Simulation summary

orthorhombic PtAuSn$_{8}$ [C222, orthorhombic]; DFT (PBEsol) (remark: doubtful); density of states within about 0.4 eV of the Fermi level: 0.418 states/eV per atom
Mg3ZnO4 [R-3m], neutral Mg vacancy (site 1 of 2), 32-atom cell, from the pure elements; SevenNet-0 (machine-learned potential); formation energy: 7.24 eV